Calculated properties

formula & symmetry & system & method & remark & result \\
\hline
Ca3Sc2Ti3O12 & Ia-3d & - & DFT (r2SCAN) & - & mass density 3.56 g/cm³; formation energy with respect to competing phases 2 meV per atom; cohesive energy per atom 6.67 eV atom⁻¹ \\
MnP-type WP & #62 & (101) surface & DFT (r2SCAN) & - & work function Φ 4.72 eV \\
LiSr2Zn2As3 & #194 & - & r2SCAN+rVV10 & - & volume 22.5 A^3/atom \\
ZnAlCrS4 & #74 & - & DFT (r2SCAN) & - & calculated VBM–CBM gap 1.89 eV \\
CeTm2Co & #62 & - & DFT (r2SCAN) & - & compression modulus 54 GPa \\
D024 HfPd3 & #194 & (0001) surface & learned potential, on a structure that it relaxed and DFT didn't & - & machine-learning force field (MLFF) adsorption energy ΔE_ads of H at a geometry relaxed only with the MLFF -0.64 eV; CO adsorption energy from a machine learning potential (structure relaxed with that potential, not DFT) -0.90 eV; E_ads(H) − E_ads(CO) (ML potential energies and geometry, not DFT-relaxed) 0.25 eV \\
Mg2Ga4O2S5Cl2 & #164 & - & hybrid DFT (HSE06) & - & calculated lowest direct bandgap 1.70 eV \\
CsCaSb & #129 & - & r2SCAN+rVV10 & - & volume 42.6 A^3/atom \\
Rh3In6Te & #42 & - & DFT (r2SCAN) & - & modulus of rigidity (G) 43 GPa; elastic modulus 113 GPa \\
Mn2Fe3Zn & #123 & - & DFT (r2SCAN) & the magnetic order is undecided & magnetic moment 0.00 μB/atom \\
Rh5IrSe8 & P2 & - & DFT (r2SCAN) & - & calculated VBM–CBM gap 0.00 eV \\
Mg3Ni2 & P21/m & - & DFT (r2SCAN) & - & magnetic moment 0.00 μB/atom \\